{"formula": "V_O with added H near the a-HfO₂/a-SiO₂ interface", "case": "2.0 Å from interface 1 on the amorphous HfO₂ side", "xc": "HSE", "remark": "one site in one model; a metastable level; the passivant doesn't stay bonded at the defect; a nearby site is lower; a lower state of another sort isn't counted; this method missed its lab check", "thermodynamic transition level ε(+2/+1) relative to the valence band maximum of amorphous HfO₂ [eV]": 1.05}
{"formula": "V_O with added H near the a-HfO₂/a-Al₂O₃ interface", "case": "5.5 Å from interface 1 on the amorphous HfO₂ side", "xc": "HISS", "remark": "one site in one model; the passivant doesn't stay bonded at the defect; includes a wider rearrangement of the stack; an unsure charge correction; the same calculation in HSE06 missed its lab check", "thermodynamic transition level ε(+3/+1) relative to the valence band maximum of amorphous HfO₂ [eV]": 3.81}